First-principles data

In experiments on AlAs (F-43m), the ionisation energy is 6 eV. At the PBEsol+D3(BJ) level, the (110) surface plane of aluminum arsenide (AlAs) (4.1-Å-thick slab) shows an ionization energy of 5.6 eV.
According to LAK, the (110) TiSiO4 surface [Imm2] (9.7-Å-thick slab) has an ionization energy of 6.4 eV.
At the DFT (LDA) level, the (010) surface plane of indium gallium aluminum arsenide (In2GaAl2As5) [Cm] (4.1-Å-thick slab) shows an ionization energy of 5.4 eV.
According to PBE+D3(BJ), the (11-20) ZnSiN2 surface [R3m] (7.6-Å-thick slab) has an ionization energy of 5.4 eV.
According to HSE06@PBE, a (001)-oriented slab of hafnium oxide (HfO2) (roughly 13 Å in thickness, outermost O sites occupied by Se) has an ionization energy of 6.8 eV.
According to DFT-PBEsol, the (100) surface plane of zirconium titanium oxide (ZrTiO4) [I-4m2] (5.9-Å-thick slab) has an ionization energy of 6.7 eV.
At the DFT-PBEsol level, the (110) CsCl-type RbCl surface (11.0-Å-thick slab) shows an ionization energy of 5.5 eV.
According to DFT (LDA), an ultrathin sheet of MoSeTe [Pnma] (3 monolayers) has an ionization energy of 5.1 eV.
According to DFT-PBE, a sheet of PtTe2 has an ionization energy of 4.8 eV.
According to DFT-PBEsol, the (11-20) CuPt-type InAlP2 surface (4.0-Å-thick slab) has an ionization energy of 5.7 eV.
According to DFT-PBEsol, a (110) film of CsCl (about 14 Å thick, with F for the outermost Cl) has an ionization energy of 4.4 eV.
According to DFT (LDA), an ultrathin sheet of indium gallium sulfide (InGaS2) [R3m] (4 monolayers) (remark: doubtful) has an ionization energy of 6.3 eV.
At the optB86b-vdW level, the (110) rock-salt RbH surface [Fm-3m] (8.4-Å-thick slab) shows an ionization energy of 3.3 eV.
At the PBE+D3(BJ) level, an ultrathin sheet of tin fluoride (SnF4) [I4/mmm] (3 monolayers) shows an ionization energy of 10.6 eV.
At the PW91 level, the (10-11) T2-MgAl2C2 surface (5.2-Å-thick slab) shows an ionization energy of 3.6 eV.
At the hybrid DFT (HSE06) level, the (001) Pb3SSe2 surface [Immm] (19.2-Å-thick slab) shows an ionization energy of 4.8 eV.